{"compound": "cubic NaCu2", "space_group": "No. 227", "method": "MS-PBEl", "mean density of states in a window of roughly ±0.2 eV centred on EF [states/eV per atom]": 0.272}
{"compound": "NiAs-type SnCu", "method": "optB88-vdW", "mean density of states in a window of roughly ±0.2 eV centred on EF [states/eV per atom]": 0.353, "Fermi-surface average of vF [10⁵ m/s]": 11.49}